First-principles data

hafnium zirconium tin sulfide (HfZrSnS6) (space group P3m1), biaxially strained by -1% in the (0001) plane
functional: PBE+D3(BJ)
V/N: 21.6 Å3/atom